DFT results

* Li4SBr2 (P4122, No. 91): DFT-r2SCAN mean atoms-in-molecules (AIM) basin volume for Li 4.0 Å^3, mean atoms-in-molecules (AIM) basin volume for S 42.0 Å^3, mean atoms-in-molecules (AIM) basin volume for Br 47.2 Å^3
* CaLaAg2 (P4/mmm, No. 123): DFT-r2SCAN mean atoms-in-molecules (AIM) basin volume for Ca 15.4 Å^3, mean atoms-in-molecules (AIM) basin volume for La 24.6 Å^3, mean atoms-in-molecules (AIM) basin volume for Ag 32.8 Å^3